[r2SCAN+rVV10] amorphous SiO2 surface with OH at an areal density of 4.1 nm⁻², Si atom (in C2H7O2Si; bonded to 2 O and C, and to O of the surface) of the adsorbed product of the step O-SiMe(OMe)2* + H2O → O-SiMe(OH)(OMe)* + MeOH (earlier: SiMe(OMe)3 binds at O-H and loses OMe as MeOH), adsorbate coverage of 0.69 per nm² (remark: one small patch, and a learned potential made the glass; the surface is metastable, as it has a lower form; the product may have lower forms): minimum bond distance r_min(Si–O) = 1.62 angstrom, distance from Si to its farthest bonded O neighbor = 1.66 angstrom, Si-C bond distance = 1.84 angstrom, silicon–oxygen bond distance to the surface = 1.64 angstrom, height z (z = 0 at the top heavy atom of the adsorbate-free surface) = 0.7 angstrom